| crystal | symmetry | case | functional | calculated band gap [eV] |
|---|---|---|---|---|
| V8Mo | I4/mmm | (100) surface, 17.9 Å film | hybrid DFT (HSE06) | 0.0 |
| NbTaO5 | Cm | - | DD-r²SCANH | 5.5 |
| Ge3Si2C | P3m1 | - | GAM | 0.0 |
| BeCN2 | - | (100) film, about 9 Å thick (on the ordered crystal's own axes), with Ge for the outermost C | sX-LDA | 0.9 |
| Ga3InSe4 | Pm-3m | - | HISS | 0.0 |
| RbNbCl6 | R-3m | (11-20) surface, 19.2 Å film | HSE12s | 3.4 |
| Ti2HfSb | - | (001)-oriented film, around 8 Å in thickness, indices relative to the ordered structure's axes, outermost Ti exchanged for Ta | hybrid DFT (HSE06) | 0.0 |
| Al7GaSb2As6 | Pmm2 | - | r²SCAN50 | 3.4 |